DD-PBE0 on HSE06 geometries run on diamond cubic Si [Fd-3m], Zn on Si's site, charge 0, spin 1, about C3v symmetry, nucleus: Si with 4 Si at 2.33 to 2.36 Å, 3.95 Å from the atom with the most spin, mean of 3 alike (remark: the ground state is unsure; sensitive to the k-mesh) finished: spin density integrated over the atom's Voronoi cell = 0.012 electrons
DFT-HSE06 run on quartz (SiO2) [P3_221], Cu interstitial defect, charge +2, spin 1/2, about C1 symmetry, nucleus: Cu with 4 O at 1.89 to 2.26 Å, part of the defect and with the most spin finished: spin density integrated over the atom's Voronoi cell = 0.781 electrons, s contribution to the site's PAW-sphere spin magnetisation = 0.026 electrons, PAW-sphere p spin population of the atom = -0.001 electrons, N_d↑ − N_d↓ in the atom's PAW sphere = 0.758 electrons